{"formula": "tetragonal ordered Zr₀.₇₅Ti₀.₂₅N", "sg": "I4/mmm", "case": "V_Zr (q = 0) defect (site 1 of 2), 32-atom cell", "xc": "r2SCAN+rVV10", "average DOS within approximately ±0.4 eV of the Fermi level [states/eV per atom]": 0.331}
{"formula": "super-Cmcm InSb", "case": "Ag_In defect (site 2 of 2), 1 in 12", "xc": "HSE03", "average DOS within approximately ±0.4 eV of the Fermi level [states/eV per atom]": 0.328}
{"formula": "tetragonal Hf₂CrSi₂", "sg": "P4/mbm", "xc": "DFT-r2SCAN", "average DOS within approximately ±0.4 eV of the Fermi level [states/eV per atom]": 0.452}
{"formula": "trigonal Sc₁₀Sn₃Sb₃", "sg": "P31m", "xc": "DFT-r2SCAN", "average DOS within approximately ±0.4 eV of the Fermi level [states/eV per atom]": 0.754}
{"formula": "monoclinic W₃ReS₂Se₆", "sg": "Pm", "case": "V_Se (q = 0) defect (site 5 of 6), 24-atom cell", "xc": "rVV10", "average DOS within approximately ±0.4 eV of the Fermi level [states/eV per atom]": 0.212}
{"formula": "hexagonal TaV₃Te₈", "sg": "P-6m2", "case": "Sb_Te defect (site 4 of 4), 1 in 24", "xc": "r2SCAN+D3(BJ)", "average DOS within approximately ±0.4 eV of the Fermi level [states/eV per atom]": 0.445, "spin polarisation in the vicinity of the Fermi level [%]": 35.39, "maximum local spin moment [μ_B]": 1.431}
{"formula": "rhombohedral Si₆C", "sg": "R3m", "case": "Al_C defect (site 1 of 2), 1 in 8", "xc": "DFT-r2SCAN", "average DOS within approximately ±0.4 eV of the Fermi level [states/eV per atom]": 0.120}
{"formula": "RuCo2NiRh2Al6", "sg": "Pmm2", "xc": "TM", "average DOS within approximately ±0.4 eV of the Fermi level [states/eV per atom]": 0.343}
{"formula": "monoclinic GaAl₆P₃As₄", "sg": "C2/m", "case": "Be_Al defect (next to 5 As and 1 P), 1 in 18", "xc": "GAM", "average DOS within approximately ±0.4 eV of the Fermi level [states/eV per atom]": 0.382}
{"formula": "trigonal La₃AuGa₃Ge₂", "sg": "P31m", "case": "Hg_Au defect, 1 in 6", "xc": "r2SCAN+rVV10", "average DOS within approximately ±0.4 eV of the Fermi level [states/eV per atom]": 0.444}
{"formula": "tetragonal PuGa₆", "sg": "P4/nbm", "case": "Ti_Pu defect, 1 in 4", "xc": "DFT-PBEsol", "remark": "not the ground state", "average DOS within approximately ±0.4 eV of the Fermi level [states/eV per atom]": 0.942, "spin polarisation in the vicinity of the Fermi level [%]": 68.67, "total spin moment per cell [μ_B]": 16.35, "maximum local spin moment [μ_B]": 4.976}
{"formula": "Co5Ni", "sg": "Pm", "xc": "OFR2", "average DOS within approximately ±0.4 eV of the Fermi level [states/eV per atom]": 0.897, "spin polarisation in the vicinity of the Fermi level [%]": -64.54, "maximum local spin moment [μ_B]": 1.710}
{"formula": "triclinic HfCu₈In₃", "sg": "P1", "case": "V_In (q = 0) defect (next to 12 Cu, 3 Hf and 1 In), 36-atom cell", "xc": "HSE03", "average DOS within approximately ±0.4 eV of the Fermi level [states/eV per atom]": 0.229}
{"formula": "MnFePd3Ni3", "sg": "P4mm", "xc": "DFT-PBEsol", "average DOS within approximately ±0.4 eV of the Fermi level [states/eV per atom]": 0.765, "spin polarisation in the vicinity of the Fermi level [%]": -27.24, "maximum local spin moment [μ_B]": 3.704}
{"formula": "tetragonal MgRuAs", "sg": "P4/nmm", "case": "Mn_Ru defect, 1 in 8", "xc": "DFT-PBEsol", "average DOS within approximately ±0.4 eV of the Fermi level [states/eV per atom]": 0.508, "spin polarisation in the vicinity of the Fermi level [%]": -0.35, "total spin moment per cell [μ_B]": 2.074, "maximum local spin moment [μ_B]": 2.108}
{"formula": "La2Pt3Zn2", "sg": "P21/m", "xc": "BEEF-vdW", "average DOS within approximately ±0.4 eV of the Fermi level [states/eV per atom]": 0.520}